First-principles data

compound	symmetry	system	functional	remark	result
CoIrPt4Al8	No. 12	-2.4% biaxial strain in (010), no Poisson relaxation	hybrid DFT (HSE06)	-	calculated band gap E_g 0.00 eV
Ti2CuAl2	No. 107	+2% biaxial strain in (001), no Poisson relaxation	vdW-DF3-opt1	-	calculated band gap E_g 0.00 eV
Hf3NiO	No. 63	-	WC	doubtful: it includes the strain energy of another functional's geometry	enthalpy of formation -1.39 eV/atom
AcAgSO6	No. 149	-	DFT (r2SCAN)	-	mass per unit volume 6.465 g/cm^3; mean NN distance 1.816 Å; unit-cell parameter a 5.223 Å; unit-cell edge length c 5.034 Å; avg. NN distance at the S site (6 neighbors) 1.664 Å
BaSr2Sc4O9	No. 166	-	MACE-MPA-0 (machine-learned potential)	-	enthalpy of formation -3.37 eV/atom
Ba3Sc2Cu2O5S2	No. 139	+1% biaxial strain in (110), no Poisson relaxation	DFT (PBEsol)	-	m_e* 0.46 m₀
LaMn2GeSi	No. 107	+0.5% (001) biaxial strain	PET-OMat-S (machine-learned potential)	-	mean atomic volume 17.7 Å³/atom
Cs2Te3	No. 36	uniaxially strained by +1% along [100]	DFT (PBEsol)	-	mean atomic volume 42.8 Å³/atom
MoMnAs	P4/nmm	-3% uniaxial strain along [100]	PBEsol+DMFT	-	largest long-lived d-shell local moment in the paramagnetic state 2.962 Bohr magnetons; max. d-shell μ_inst 3.266 Bohr magnetons
RaAg2SiS4	No. 23	at the lattice parameters of RaAg2SiSe4	DFT (r2SCAN)	-	mean NN distance 2.415 Å; avg. NN distance at the S site (2 neighbors) 2.338 Å
NdCuIn3	No. 107	-	PBEsol+SOC	-	calculated band gap E_g 0.00 eV
TaNbSSe3	P-3m1	at 8 GPa	HSE06+D3(BJ)	-	bulk modulus B 111 GPa